Calculated properties

Compound; Symmetry; Theory; Remark; Result
ordered Cs0.6Li0.4Br; Imm2, orthorhombic; DFT (r2SCAN); -; hole effective mass m_h* harmonically averaged over directions 1.179 m_0
Al2Cu3O6Y; C2/m, monoclinic; DFT (r2SCAN); doubtful; hole effective mass m_h* harmonically averaged over directions 2.530 m_0
InSnGaF6; P3; DFT (LDA); -; hole effective mass m_h* harmonically averaged over directions 2.019 m_0
CrInLi2O4; C2/m, monoclinic; DFT (r2SCAN); -; "hole effective mass m_h* harmonically averaged over directions 3.276 m_0; maximum zone-centre phonon frequency ω_max of the modelled cell 624.5 cm^-1; maximum local spin moment 2.587 Bohr magnetons"
Cs2NaInBr4; P2/m; DFT-PBEsol; -; "hole effective mass m_h* harmonically averaged over directions 0.968 m_0; VRH shear modulus G 6.49 GPa; E_Hill 17.16 GPa; Poisson's ratio from the Hill-averaged bulk and shear moduli 0.321; isotropic aggregate V_P 2.493 km/s"
ordered SbSe0.5S1.5; Cm, monoclinic; rVV10; -; "hole effective mass m_h* harmonically averaged over directions 0.399 m_0; VRH shear modulus G 9.35 GPa; E_Hill 25.15 GPa; maximum zone-centre phonon frequency ω_max of the modelled cell 341.1 cm^-1; mixing energy relative to SbSe2 and SbS2 in the C2/m structure -5.173 meV atom⁻¹; Poisson's ratio from the Hill-averaged bulk and shear moduli 0.346"
CdO4PRb; I-4, tetragonal; DFT-PBEsol; doubtful; hole effective mass m_h* harmonically averaged over directions 5.844 m_0
MgO4Sn3; Amm2, orthorhombic; r2SCAN+rVV10; -; hole effective mass m_h* harmonically averaged over directions 0.768 m_0
HfGeO4 (hafnium germanate); Pmn2_1, orthorhombic; DFT-PBEsol; -; "hole effective mass m_h* harmonically averaged over directions 1.765 m_0; VRH shear modulus G 112.1 GPa; E_Hill 288.2 GPa; Poisson's ratio from the Hill-averaged bulk and shear moduli 0.286; isotropic aggregate V_P 6.846 km/s"
CaAsS3; R-3; SG4; -; hole effective mass m_h* harmonically averaged over directions 1.804 m_0
LaHTeSe; Pm; r2SCAN+D3(BJ); doubtful; hole effective mass m_h* harmonically averaged over directions 0.549 m_0
CaSiN2; I-42d; DFT (r2SCAN); -; hole effective mass m_h* harmonically averaged over directions 1.318 m_0
AsO4Sb; I4_1md, tetragonal; BLYP+U; doubtful; hole effective mass m_h* harmonically averaged over directions 0.946 m_0
ordered Mg0.5Cd0.25Zn0.25Se0.25S0.75; Cm, monoclinic; DFT (r2SCAN); doubtful; hole effective mass m_h* harmonically averaged over directions 0.627 m_0
BiCs2F5O; I4mm, tetragonal; r2SCAN+D3(BJ)-ATM; doubtful; hole effective mass m_h* harmonically averaged over directions 3.248 m_0
InLiPtTi; F-43m, cubic; mBJ; -; hole effective mass m_h* harmonically averaged over directions 1.143 m_0
AgCuSe2SiTe2Zn; P1, triclinic; rev-vdW-DF2; -; hole effective mass m_h* harmonically averaged over directions 0.228 m_0
ordered AlP0.6As0.4; I-4m2, tetragonal; PBEsol+D3(BJ); -; hole effective mass m_h* harmonically averaged over directions 0.311 m_0
RbHgAlF6; P312; DFT (r2SCAN); doubtful; hole effective mass m_h* harmonically averaged over directions 5.910 m_0
CaMgS2; P4/mmm, tetragonal; DFT (LDA); -; hole effective mass m_h* harmonically averaged over directions 0.433 m_0
ordered Sr0.5Ca1.5MgSe3; C2, monoclinic; DFT-PBEsol; -; "hole effective mass m_h* harmonically averaged over directions 0.382 m_0; VRH shear modulus G 33.11 GPa; E_Hill 82.35 GPa; maximum zone-centre phonon frequency ω_max of the modelled cell 262.0 cm^-1; Poisson's ratio from the Hill-averaged bulk and shear moduli 0.243; isotropic aggregate V_P 4.855 km/s"
Cs2O3Pb2; R-3m, rhombohedral; DFT-PBEsol; -; "hole effective mass m_h* harmonically averaged over directions 0.282 m_0; VRH shear modulus G 14.37 GPa; E_Hill 35.46 GPa; elastic tensor component C11 60.83 GPa; elastic tensor component C12 16.74 GPa"
ordered CuGaS0.5Se1.5; C2, monoclinic; DFT (r2SCAN); -; "hole effective mass m_h* harmonically averaged over directions 0.281 m_0; VRH shear modulus G 33.88 GPa; E_Hill 88.07 GPa; Poisson's ratio from the Hill-averaged bulk and shear moduli 0.300; isotropic aggregate V_P 4.727 km/s"
BiLaNa2SSe3; Pm, monoclinic; DFT-PBEsol; -; "hole effective mass m_h* harmonically averaged over directions 0.476 m_0; VRH shear modulus G 21.81 GPa; E_Hill 54.85 GPa; maximum zone-centre phonon frequency ω_max of the modelled cell 220.0 cm^-1; mixing energy relative to Na2LaBiS4 and Na2LaBiSe4 in the P2/m structure 9.242 meV atom⁻¹; Poisson's ratio from the Hill-averaged bulk and shear moduli 0.257"
ordered Hg0.2Cd0.8Se0.4Te0.6; R3m, rhombohedral; DFT (r2SCAN); -; hole effective mass m_h* harmonically averaged over directions 0.146 m_0
AsGePZn; Cc, monoclinic; DFT-PBEsol; -; "hole effective mass m_h* harmonically averaged over directions 0.132 m_0; VRH shear modulus G 45.50 GPa; E_Hill 113.7 GPa; Poisson's ratio from the Hill-averaged bulk and shear moduli 0.249; isotropic aggregate V_P 5.312 km/s; polycrystalline shear wave velocity 3.070 km/s"
ordered Mg0.25Zn0.25Cd0.5Te0.25Se0.75; Cm, monoclinic; DFT-PBEsol; -; "hole effective mass m_h* harmonically averaged over directions 0.243 m_0; VRH shear modulus G 16.67 GPa; E_Hill 44.96 GPa; maximum zone-centre phonon frequency ω_max of the modelled cell 295.6 cm^-1; mixing energy relative to MgZnCd2Te4 and MgZnCd2Se4 in the Cm structure 30.03 meV atom⁻¹; Poisson's ratio from the Hill-averaged bulk and shear moduli 0.348"
ordered Cd0.5Zn0.5SiSbP; C2, monoclinic; AM05; -; "hole effective mass m_h* harmonically averaged over directions 0.158 m_0; mixing energy relative to CdZnSi2P4 and CdZnSi2Sb4 in the I-4 structure 64.18 meV atom⁻¹"
NaRbSe; P4/nmm, tetragonal; DFT-PBEsol; -; "hole effective mass m_h* harmonically averaged over directions 1.117 m_0; VRH shear modulus G 11.19 GPa; E_Hill 28.52 GPa; elastic tensor component C11 39.45 GPa; elastic tensor component C12 7.02 GPa"
AlBaO6SrTa; F-43m, cubic; DFT (r2SCAN); doubtful; hole effective mass m_h* harmonically averaged over directions 1.171 m_0
Al2HgSeTe3; P1, triclinic; vdW-DF-cx; -; hole effective mass m_h* harmonically averaged over directions 0.282 m_0
SrY2O4; Cmcm; DFT (LDA); doubtful; hole effective mass m_h* harmonically averaged over directions 1.388 m_0